Compound & Space group & Method & ΔHf [eV atom⁻¹] \\
\hline
monoclinic Pb₅SnS₆ & P2/m & DFT (r2SCAN) & -0.63 \\